formula, space group, case, functional, remark, result
SiC, P63/mmc, "(10-10) surface, 7.4 Å film", PBE+rVV10L, -, density of states within about 0.2 eV of the Fermi level 0.417 states/eV per atom
Cu2ZnPbS4, I-4, -, r2SCAN meta-GGA, -, density of states within about 0.2 eV of the Fermi level 0.309 states/eV per atom
trigonal Bi2Sn3, P-3m1, "(0001) surface, 7.0 Å thick layer", DFT (PBE), "doubtful: the k-mesh, or the interpolation on it, may be too coarse", density of states within about 0.2 eV of the Fermi level 0.528 states/eV per atom
CuTi, -, "(100) slab, about 8 Å thick, with cobalt in place of the outermost copper", DFT (PBE), -, density of states within about 0.2 eV of the Fermi level 1.089 states/eV per atom; spin polarisation near the Fermi level -17.66 %; largest spin moment on one atom 0.852 μB
zirconium (Zr), -, "(0001) slab, about 13 Å thick, with niobium in place of the outermost zirconium", BLYP, -, density of states within about 0.2 eV of the Fermi level 1.816 states/eV per atom
bcc elemental iron, Im-3m, "(110) surface, 22.0 Å thick layer", DFT (PBE), -, density of states within about 0.2 eV of the Fermi level 1.036 states/eV per atom; spin polarisation near the Fermi level 28.16 %; largest spin moment on one atom 2.549 μB
Pt2Mo-type VNi2, Immm, -, r²SCAN+rVV10, -, density of states within about 0.2 eV of the Fermi level 0.811 states/eV per atom; mean Fermi velocity 3.652 10⁵ m/s
NbSSe, R3m, -, r²SCAN+rVV10, -, density of states within about 0.2 eV of the Fermi level 0.896 states/eV per atom; mean Fermi velocity 2.239 10⁵ m/s
trigonal InAgAu3, P3m1, "(11-20) surface, 9.2 Å thick layer", r2SCAN meta-GGA, -, density of states within about 0.2 eV of the Fermi level 0.333 states/eV per atom
tetragonal InCuRuCr, P4mm, "(110) surface, 9.1 Å thick layer", DFT (PBEsol), "not the ground state; doubtful: the cells may differ in a second way, such as a distortion that only some of them made, so their differences needn't come from the stated change", density of states within about 0.2 eV of the Fermi level 0.892 states/eV per atom; spin polarisation near the Fermi level -9.08 %; largest spin moment on one atom 2.601 μB
rhombohedral AlAg, R-3m, "(11-20) surface, 5.9 Å thick layer", optB88-vdW, -, density of states within about 0.2 eV of the Fermi level 0.321 states/eV per atom
ZrGa3, -, "(100) film, about 10 Å thick", DFT-LDA, -, density of states within about 0.2 eV of the Fermi level 0.581 states/eV per atom
Hf2Ti2C3N, R-3m, -, DFT-LDA, -, density of states within about 0.2 eV of the Fermi level 0.237 states/eV per atom
orthorhombic VBiN2F2, Cmmm, -, DFT-LDA, -, density of states within about 0.2 eV of the Fermi level 0.578 states/eV per atom; spin polarisation near the Fermi level 43.89 %; largest spin moment on one atom 0.979 μB
rhombohedral NbTaC2, R-3m, "(11-20) surface, 9.4 Å thick layer", r2SCAN meta-GGA, doubtful, density of states within about 0.2 eV of the Fermi level 0.335 states/eV per atom
ZrN, P63/mmc, "(10-10) surface, 8.2 Å film", DFT (PBEsol), -, density of states within about 0.2 eV of the Fermi level 0.381 states/eV per atom
hexagonal Fe3Re, P63/mmc, "(10-10) surface, 8.7 Å thick layer", r2SCAN meta-GGA, doubtful, density of states within about 0.2 eV of the Fermi level 1.299 states/eV per atom
orthorhombic Fe2Ru, Fmmm, "(100) surface, 7.2 Å thick layer", DFT (PBE), -, density of states within about 0.2 eV of the Fermi level 1.364 states/eV per atom; spin polarisation near the Fermi level -11.26 %; largest spin moment on one atom 2.837 μB
orthorhombic NiIrSi2, Pmn21, -, vdW-DF-C09, -, density of states within about 0.2 eV of the Fermi level 0.181 states/eV per atom
NbTa2Si6, -, "(001) slab, approximately 13 Å in thickness, {0001}-oriented in the parent hexagonal frame, molybdenum in place of the outermost tantalum", DFT (PBE), -, density of states within about 0.2 eV of the Fermi level 0.482 states/eV per atom
hexagonal MoVN2, P-6m2, -, DFT (PBE), -, density of states within about 0.2 eV of the Fermi level 0.490 states/eV per atom; mean Fermi velocity 4.116 10⁵ m/s
rock salt scandium monophosphide, -, "(001) surface, 5.3 Å thick layer", rSCAN, doubtful, density of states within about 0.2 eV of the Fermi level 0.038 states/eV per atom
orthorhombic AuCa3, Pnma, "(010) surface, 9.7 Å thick layer", r2SCAN meta-GGA, doubtful, density of states within about 0.2 eV of the Fermi level 0.828 states/eV per atom
silver subfluoride (Ag2F), P-3m1, -, r²SCAN+SOC, -, density of states within about 0.2 eV of the Fermi level 0.116 states/eV per atom